DFT results

crystal, space group, system, functional, remark, result, measured
As5 Ga2 In4 N1, C2, -, PBE+D3(BJ), -, cell volume per atom 24 Å3/atom, -
Ge1 Ni3 Si2, Pmm2, -, MACE-MPA-0 (machine-learned potential), -, B_0 167 GPa, -
ordered Ba0.5Sr0.5HfO3, R3m, -, LDA, without LO-TO splitting, maximum zone-center phonon frequency (no LO-TO splitting) 861 cm-1, -
cubic double perovskite Ba2CaOsO6, -, at 3 GPa, LAK, -, density of states within about 0.2 eV of the Fermi energy 0.700 states/eV per atom; maximum local spin moment 0.000 μ_B, -
SnSi3, P-4m2, on the lattice of GeSi3, PBE, -, second-order elastic constant C44 50.82 GPa, -
ω-titanium, -, -, LDA, -, θ_D from elastic constants 459.2 K, Ti (P63/mmc): Debye temperature 430 K (approximate value)
ordered WS1.5Se0.5, P3m1, -, r2SCAN+D3(BJ), -, a 3.200 Å; c-axis length 12.56 Å; volumetric mass density 8.091 g/cm³; mean nearest-neighbor separation 2.427 Å, -
ordered Sn0.5Si0.5O2, P21/c, -1.2% biaxial strain in the (001) plane, r2SCAN, -, hole effective mass (harmonic mean over directions) 1.423 m_e; strain-induced change in total energy 4.382 meV atom⁻¹; mean in-plane stress (negative in compression) -5.610 GPa, -
NiSe (nickel(II) selenide), F-43m, on the lattice of CuSe, PBEsol, -, density of states within about 0.2 eV of the Fermi energy 1.115 states/eV per atom; avg. Fermi velocity v_F 4.828 10⁵ m/s; G_VRH 16.79 GPa; isotropic Young's modulus in the Voigt–Reuss–Hill (VRH) scheme 46.34 GPa; second-order elastic constant C11 80.70 GPa; second-order elastic constant C12 56.36 GPa, -
TlGaPAs, Pmm2, "+2% uniaxial strain along [001], other dimensions held", PBEsol, -, theoretical VBM–CBM gap 0.0 eV, -
Hf2TiC3, I4/mmm, -, PBE, -, B_0 238 GPa, -
Ru2NiAl, Fm-3m, -, PBEsol, -, cell volume per atom 13 Å3/atom, -
HfSiSe (hafnium silicon selenide), P4/nmm, +1% biaxial strain in the (001) plane, PET-OMat-S (machine-learned potential), -, strain-induced change in total energy 1.201 meV atom⁻¹; mean in-plane stress (negative in compression) 1.306 GPa, -
ordered Zr0.25Ti0.75Si, Pmm2, -, PBEsol, doubtful, lattice constant b 7.491 Å; c-axis length 4.435 Å; mean nearest-neighbor separation 2.605 Å, -
ordered LaGa0.5Al0.5O3, P4/mbm, -, PBE+D3(BJ), -, hole effective mass (harmonic mean over directions) 1.429 m_e, -
ordered Ge0.5Si0.5P, P3m1, -, HSE06, -, theoretical VBM–CBM gap 1.6 eV, -
BaSc2ZrO6, P4/mmm, -, PET-OMat-S (machine-learned potential), -, wavenumber of the lowest-lying optical phonon at the Brillouin zone centre (negative if imaginary) -282.7 cm-1, -
In8P7As, Fmm2, -, LAK, doubtful: it includes the strain energy of another functional's geometry, formation energy from the elements -0.5 eV/atom, -
Cd3 S2 Se1, P3m1, +1.5% biaxial strain in the (0001) plane, PBE, -, hole effective mass (harmonic mean over directions) 0.314 m_e; strain-induced change in total energy 2.981 meV atom⁻¹; mean in-plane stress (negative in compression) 1.255 GPa, -
Nb1 Se8 W3, P-6m2, -, LAK, doubtful: it includes the strain energy of another functional's geometry, formation energy from the elements -0.6 eV/atom, -
Cu1 Pb1 Zr1, P63/mmc, -, PW91, -, cell volume per atom 20 Å3/atom, -
ordered NbW0.5Mo0.5S4, Pmm2, +2% biaxial strain in the (010) plane, r2SCAN+rVV10, -, a 3.323 Å; lattice constant b 11.98 Å; c-axis length 5.764 Å; volumetric mass density 5.225 g/cm³; mean nearest-neighbor separation 2.450 Å; shortest Mo–X distance (X in the first shell) 2.442 Å, -
Al1 B5 N6, P-6m2, -, LDA, -, theoretical lowest direct bandgap 3.603 eV, -
LiBS2 (lithium metathioborate), P3m1, +1% uniaxial strain along [0001], LDA, -, wavenumber of the lowest-lying optical phonon at the Brillouin zone centre (negative if imaginary) 123.3 cm-1, -
Ag1 I2 In1, -, "isolated sheet, +1.6% uniaxial strain along a shortest lattice vector, other dimensions held", HSE06@PBE, -, theoretical VBM–CBM gap 2.8 eV, -
O9 Sr3 Ti2 Zr1, P-3m1, -1.5% uniaxial strain along [0001], LDA, -, a 5.591 Å; c-axis length 6.738 Å; volumetric mass density 5.407 g/cm³; mean nearest-neighbor separation 2.096 Å; shortest Sr–X distance (X in the first shell) 2.739 Å; d_max from Sr to its first coordination shell 2.807 Å, -
As1 Ga3 P2, P3m1, -, r2SCAN, -, cell volume per atom 21 Å3/atom, -
titania-II, -, -1% uniaxial strain along [001], PBEsol, -, strain-induced change in total energy 0.849 meV atom⁻¹; uniaxial stress (tension positive) -2.621 GPa, -
Mo3 Re1 S5 Se3, Cm, -, PBE+D3(BJ), -, cell volume per atom 18 Å3/atom, -
Ba2 Cl1 F2 I1, P4mm, +1% uniaxial strain along [110], LDA, -, strain-induced change in total energy 0.450 meV atom⁻¹; uniaxial stress (tension positive) 0.587 GPa, -
ordered AlAs0.5Sb0.5, P3m1, -, PET-OMat-S+D3(BJ) (machine-learned potential), -, cell volume per atom 26 Å3/atom, -
VNb2TaO8, Cmm2, -, PET-OMat-S (machine-learned potential), -, G_VRH 77.04 GPa; isotropic Young's modulus in the Voigt–Reuss–Hill (VRH) scheme 202.3 GPa; Poisson's ratio (Voigt–Reuss–Hill average) 0.313; longitudinal sound speed in the polycrystalline material 6.737 km/s; v_t (polycrystal) 3.516 km/s; θ_D from elastic constants 509.9 K, -